| Crystal | System | Theory | Remark | Cu 2p3/2 core-level binding energy relative to EF (calibrated against one experimental peak) [eV] | Cu 2p3/2 binding energy shift relative to the substrate peak [eV] | Initial-state part of BE(Cu 2p3/2) − BE(substrate Cu 2p3/2) [eV] | Final-state relaxation term in BE(Cu 2p3/2) − BE(substrate Cu 2p3/2) [eV] |
|---|---|---|---|---|---|---|---|
| adsorbate-free Cu(111) | surface Cu atom (bonded to 9 Cu, and to N of the adsorbate; level with the adsorbate-free surface's top heavy atom) beside intact adsorbed Co(CO)3(NO), coverage 1.14 per nm² | r2SCAN ΔSCF on r2SCAN+rVV10 geometries | its lab check passed, but had no case like this | 932.66 | -0.15 | 0.09 | -0.24 |